{"compound": "NaCl (sodium chloride)", "system": "(110) facet, 15.8 Å film", "method": "revPBE", "calculated minimum direct band gap [eV]": 4.551, "experiment": "bulk NaCl (Fm-3m): band gap 8.9 eV"}
{"compound": "B₂NP", "space_group": "P3m1", "method": "MACE-MPA-0 (machine-learned potential)", "average volume per atom [A^3/atom]": 9.1}
{"compound": "CoNiSi", "space_group": "F4̄3m", "method": "DFT (PBE)", "N(E) within ~0.2 eV of EF [states/eV per atom]": 1.504, "mean carrier speed at the Fermi energy [10⁵ m/s]": 1.987, "spin polarization near the Fermi level [%]": -62.57, "maximum site-projected spin moment [μ_B]": 1.164}
{"compound": "NiFe", "space_group": "R3̄m", "system": "(112̄0) facet, 6.3 Å film", "method": "DFT (PBE)", "avg. NN distance rNN [Å]": 2.435, "slab thickness between the outermost nuclei [Å]": 4.951, "min. internuclear distance [Å]": 2.387}
{"compound": "MgCd₂SeTe₂", "space_group": "Cm", "system": "(010) facet, 11.2 Å film", "method": "PET-OMAD-S (machine-learned potential)", "surface formation energy [J m⁻²]": 0.30}
{"compound": "Al₂CTe", "space_group": "R3m", "system": "(112̄0) facet, 9.1 Å film", "method": "DFT (r2SCAN)", "remark": "doubtful: it includes the strain energy of another functional's geometry", "surface formation energy [J m⁻²]": 0.44}
{"compound": "T2-MgAl2C2", "space_group": "P-3m1", "system": "Cu substituting for Mg, 1 in 9", "method": "DFT (r2SCAN)", "a [Å]": 3.377, "c [Å]": 5.754, "average distance from the dopant site to its 12 nearest neighbors [Å]": 2.662, "volume change per atom [%]": -0.011}
{"compound": "Ge6Si", "space_group": "P1", "system": "Ga substituting for Ge (site 1 of 12), 1 in 24", "method": "DFT (PBEsol)", "calculated E_LUMO − E_HOMO [eV]": 0.000}
{"compound": "TaNbCo4", "space_group": "F-43m", "system": "Ni substituting for Co, 1 in 16", "method": "DFT (PBEsol)", "N(E) within ~0.4 eV of EF [states/eV per atom]": 1.440, "spin polarization near the Fermi level [%]": -1.05, "maximum site-projected spin moment [μ_B]": 0.042}
{"compound": "ordered FeS₀.₅Se₀.₅", "space_group": "P4mm", "system": "2D sheet, 1 layer", "method": "rev-vdW-DF2", "N(E) within ~0.2 eV of EF [states/eV per atom]": 0.614}
{"compound": "PtNiGeSi", "space_group": "P4mm", "system": "(110) facet, 9.5 Å film", "method": "DFT (LDA)", "electron work function [eV]": 5.03}
{"compound": "InAl₂PAs₂", "space_group": "I4̄m2", "system": "(100) facet, 6.1 Å film", "method": "DFT (PBEsol)", "ionization potential [eV]": 5.14}
{"compound": "ordered Ta₀.₅Nb₀.₅Ga₃", "space_group": "C2/m", "system": "(010) facet, 5.7 Å film", "method": "DFT (PBE)", "avg. NN distance rNN [Å]": 2.675, "slab thickness between the outermost nuclei [Å]": 3.968, "min. internuclear distance [Å]": 2.586}
{"compound": "WSTe", "space_group": "R3m", "system": "2D sheet, 3 layers", "method": "MACE-MPA-0+D3(BJ) (machine-learned potential)", "cleaving energy [J m⁻²]": 0.80}
{"compound": "hexagonal perovskite rubidium nickel chloride", "system": "neutral Ni self-interstitial, 30-atom cell, from the pure elements", "method": "DFT (r2SCAN)", "remark": "doubtful: it includes the strain energy of another functional's geometry", "E_f [eV]": 1.99}
{"compound": "ordered Ga₀.₆₂₅Al₀.₃₇₅Se", "space_group": "P3m1", "system": "Cd substituting for Al (site 2 of 3), 1 in 12", "method": "PBE+D3(BJ)", "remark": "doubtful: the moment doesn't fit the electron count, so bands are partly filled on this k-mesh", "net spin magnetic moment per cell [μ_B]": 0.556, "maximum site-projected spin moment [μ_B]": 0.030}
{"compound": "MgS₂", "space_group": "R3̄m", "system": "(112̄0) facet, 9.8 Å film", "method": "hybrid DFT (HSE06)", "EA [eV]": 3.46}
{"compound": "Lu", "space_group": "P63/mmc", "system": "(0001) surface, 10.9 Å film", "method": "DFT (r2SCAN)", "electron work function [eV]": 3.45, "experiment": "Lu (hcp, P63/mmc): work function 3.3 eV"}
{"compound": "ordered Sn₀.₂₅Si₀.₂₅Ge₀.₅O₂", "space_group": "Pmmm", "method": "MACE-MPA-0 (machine-learned potential)", "incompressibility [GPa]": 207}
{"compound": "Sc₂S₂Se", "space_group": "I4̄m2", "method": "DFT (LDA)", "E_form [eV/atom]": -1.71}
{"compound": "SnSiO4", "space_group": "Cmmm", "system": "(010) surface, 13.0 Å film", "method": "HSE06@PBE", "calculated bandgap [eV]": 3.04}
{"compound": "Ta₂TiC₃", "space_group": "Immm", "system": "(001) facet, 18.8 Å film", "method": "DFT (PBEsol)", "N(E) within ~0.2 eV of EF [states/eV per atom]": 0.318}
{"compound": "Hg₄ZnCdTe₆", "space_group": "C2", "method": "RPBE", "remark": "doubtful: it includes the strain energy of another functional's geometry", "mixing energy relative to Hg₂ZnTe₃ and Hg₂CdTe₃ in the C2 structure [meV per atom]": -0.946}
{"compound": "Hf2TiS6", "space_group": "C2/m", "method": "PBE+D3(BJ)", "hole eff. mass (directional harmonic avg.) [mₑ]": 0.546}
{"compound": "beta-tin nitride", "method": "hybrid DFT (HSE06)", "calculated bandgap [eV]": 1.37, "experiment": "Sn3N4 (γ, spinel, Fd-3m): band gap 1.55 eV"}
{"compound": "NaCdSb", "space_group": "Pnma", "system": "(010) facet, 9.4 Å film", "method": "DFT (PBEsol)", "calculated minimum direct band gap [eV]": 0.311}
{"compound": "In₂Ga₄P₃Sb₃", "space_group": "Pmm2", "system": "Zn substituting for Ga (next to 4 Sb), 1 in 8", "method": "DFT (r2SCAN)", "ΔE_sub [eV]": 0.29}
{"compound": "ZrSeTe", "space_group": "P3m1", "system": "2D sheet, 2 layers", "method": "DFT (r2SCAN)", "remark": "doubtful", "electron work function [eV]": 5.06}
{"compound": "ordered GeS₀.₅Te₀.₅", "space_group": "Cm", "system": "(010) facet, 4.0 Å film", "method": "HSE06@PBE", "ionization potential [eV]": 5.16}
{"compound": "corundum-type indium oxide", "space_group": "R3̄c", "system": "(0001) facet, 4.9 Å film", "method": "PBE0@PBE", "ionization potential [eV]": 7.20, "experiment": "In2O3 (Ia-3): ionisation energy 8.15 eV"}
{"compound": "Pt₃Au₂Cu", "space_group": "C2/m", "system": "(100) facet, 12.7 Å film", "method": "MACE-MPA-0 (machine-learned potential)", "surface formation energy [J m⁻²]": 1.46}
{"compound": "TaMoN₂", "space_group": "P6₃/mmc", "system": "neutral vacancy on the Ta sublattice, 32-atom cell, from the pure elements", "method": "DFT (r2SCAN)", "E_f [eV]": 3.42}